First-principles data

trigonal Sr3ZnTaNbO9 (space group P3m1)
functional: HSE06 hybrid DFT
remark: doubtful: the cell and its end members may not have kept one structure
enthalpy of mixing ΔH_mix from the P-3m1 end members Sr3ZnTa2O9 and Sr3ZnNb2O9: -0.312 meV/atom